Simulation summary

Task: estimate the r2SCAN on r2SCAN+rVV10 geometries result for one Xe atom in glassy GeSe2 (remark: not checked against measurements; a learned potential made the glass; in some cells counted from a lower form of the glass).
Answer: incorporation energy at the lowest-energy site (relative to the isolated gas species, negative if bound, median of 5 supercells) 0.18 eV

Q: What does r2SCAN on HSE06 geometries give for an O vacancy defect neighboring Y at the Zr position (VO–YZr) in HfZrO4 (Pc) (polar orthorhombic phase, Hf and Zr in alternate (001) planes, charge 0, spin 1/2, on the O site with 1 Hf and 2 Zr at a mean 2.11 Å, about C1 symmetry, nucleus: Zr with 6 O at 2.01 to 2.25 Å, 3.59 Å from the atom with the most spin)?
A: The quadrupole interaction constant eQV_zz/h for zirconium-91 is -36.3 MHz and the Voronoi spin population of the atom is 0.179 electrons.